DFT (r2SCAN) gives ordered Al0.5Ga0.5P0.25As0.5Sb0.25 (Amm2, No. 38) (SL with (m, n) = (1, 1)) a hole effective mass (harmonic mean over directions) of 0.195 m₀. PBE+D3(BJ) gives ordered GaAs0.25P0.25Sb0.5 (P-4m2, No. 115) (SL with (m, n) = (2, 2)) an average volume per atom of 25.4 Å³ per atom.